Crystal & Symmetry & Theory & Bulk modulus [GPa] \\
\hline
tetragonal Ta$_{5}$Pd$_{2}$ & No. 139 & DFT-r2SCAN & 210 \\
tetragonal Hf$_{2}$Ge & No. 140 & DFT-r2SCAN & 142 \\
monoclinic Ca$_{3}$ZnV$_{4}$(PO$_{4}$)$_{8}$ & No. 12 & r²SCAN+U & 81 \\
beta-Nb$_{2}$C & - & DFT-r2SCAN & 251 \\
orthorhombic LaCu$_{3}$Al$_{2}$ & No. 65 & DFT-r2SCAN & 102 \\
tetragonal LiInSiSe$_{4}$ & No. 82 & r²SCAN+rVV10 & 32 \\
cubic LiTiCoSi & No. 216 & DFT-r2SCAN & 163 \\
rhombohedral ordered TbTe$_{0.5}$S$_{0.5}$ & No. 160 & DFT-r2SCAN & 82 \\